HISS gives C on O's site next to interstitial H in monoclinic HfO2 (space group P21/c) (on the O site with 4 Hf neighbours at a mean 2.20 Å, net spin 1 μB at charge 0 and 0 μB at charge -1, in a metastable form at charge 0) (remark: one charge is never the lowest (negative U); such values missed their lab check) a FWHM at 0 K of the luminescence from electron capture by a centre of charge 0 of 0.54 eV.
rev-vdW-DF2 predicts that the COOH adsorbate on Ru(10-15) has a shortest O–Ru bond length between adsorbate and surface of 2.09 Å, a shortest C–Ru bond length between adsorbate and surface of 2.03 Å, a longest intra-adsorbate O-C bond length of 1.34 Å and a length of the O–H bond in the adsorbed state of 0.98 Å.
r²SCAN+rVV10 predicts that a 4-layer stack of WSe2 in AbA BcB AbA BcB stacking (sites lettered from the bottom, anions in capitals, doped by two symmetric gates, carriers at 300 K, atoms held fixed) (remark: not checked against measurements; rough if the carriers fill a light pocket) has a Fermi-level offset E_F − E_v at a p-type sheet carrier concentration of 3×10¹³ cm⁻² of -66 meV, a Fermi-level offset E_F − E_v at a p-type sheet carrier concentration of 1×10¹³ cm⁻² of -14 meV, a Fermi-level offset E_F − E_v at a p-type sheet carrier concentration of 0.3×10¹³ cm⁻² of 26 meV, a Fermi energy measured from the conduction band edge at a sheet electron density of 0.3×10¹³ cm⁻² of -66 meV, a Fermi energy measured from the conduction band edge at a sheet electron density of 1×10¹³ cm⁻² of -33 meV and a Fermi energy measured from the conduction band edge at a sheet electron density of 3×10¹³ cm⁻² of -1 meV.
LDA on rescaled PBEsol geometries gives the type-B ledge (close-packed, with a triangular microfacet as its riser) on the (111)-oriented surface of cubic Ir (space group Fm-3m, cubic) (one atomic layer in height, derived from (221) without reconstruction, steps separated by terraces of width 7.8 Å) (remark: the same calculation in r2SCAN+rVV10 missed its lab check) an energy to form one repeat length of step edge of 687 meV and a step energy per unit length of 253.9 meV/Å.
B3LYP-D4/C-PCM predicts that the fourth intermediate in the aqueous cleavage of the Si-N bond of SiH2(NH2)-NHSiH3 (a cluster model of hydrogen-rich nitride or polysilazane) by HF with H3O⁺ (3 further explicit waters, etchant at 1 mol/L, its parts already together, associative path; at this point: adduct) has a Si–N_LG distance (LG: leaving group) of 2.024 Å.
r²SCAN+rVV10 on rescaled rev-vdW-DF2 geometries gives arsenic incorporated at one Si lattice site 2.7 Å beneath the IrSi(011) surface (Si-terminated) (indexed with b < a < c) (remark: the same calculation in rev-vdW-DF2 missed its lab check on pure metals; reference state: a whole plane shifted sideways, so it may depend on the slab's size) an energy change on moving the impurity to this site from an equivalent site 4.5 Å below the surface of 0.26 eV.
LAK on r²SCAN geometries gives an O atom (bonded to 2 In and 2 Ga; 3.29 Å from the defect) at interstitial H (charge -1; as H on metal; nearest metals Ga at 1.8 Å, In at 2.0 Å, Ga at 2.9 Å, In at 2.9 Å and In at 3.0 Å) in non-crystalline InGaZnO4 (remark: such values missed their lab check; a learned potential made the glass; usually not the lowest form at this charge) a ¹⁷O quadrupole coupling C_Q (eQV_zz/h) of 1.45 MHz.
LDA on PBEsol geometries gives randomly distributed C interstitials in cubic RhAl (space group Pm-3m, cubic) (2.8 defects per 100 lattice sites) (remark: a cell changed shape, which a film might not allow) a density of states at the Fermi level of 0.37 states/(eV atom).